1. (001)-oriented monoclinic P21/c ZrO2 between two Ta-ended TaN(111) electrodes, short-circuited, 8 cation planes thick, clamped to the polar phase's lattice, twofold axis a along the polar phase's long axis, rock-salt TaN strained to fit the film, abrupt single-domain model: r2SCAN+rVV10 (remark: not checked against measurements) second in-plane principal strain ε2 of the electrode lattice-matched to the film (tension positive) -2.2 %, highest eigenvalue of the in-plane strain tensor of the electrode matched to the film (tension positive) -1.9 %